First-principles data

A neutral native Mg interstitial (Mg_i) in Mg2Au in Pnma, no. 62 (supercell of 24 atoms, under magnesium-rich conditions) was studied in r2SCAN+D4 (remark: doubtful: it includes the strain energy of another functional's geometry), where its defect formation energy equals 1.5 eV.
The (10-10) facet of Pd3Ni3Ge2Si in P-62m, no. 189 (film thickness 10.7 Å) was studied in r²SCAN, where its density of states within about 0.2 eV of the Fermi level equals 0.404 states/eV per atom.
A Pb atom occupying an Al lattice site (Pb_Al) in K3AlO3 in C2/m, no. 12 (1/4 substitution) was studied in HLE17, where its net spin moment of the cell equals 1 μB and its largest spin moment on one atom equals 0.238 μB.
Within GGA-PBEsol, RhGa3 in P42/mnm is found to have a density of states within about 0.4 eV of the Fermi level of 0.257 states/eV per atom.